Simulation summary

praseodymium dysprosium ytterbium sulfide (PrDyYb₂S₆) (P2₁/m) by r2SCAN+rVV10 -> total magnetic moment without the 4f contributions of Pr and Dy 0.00 μB per formula unit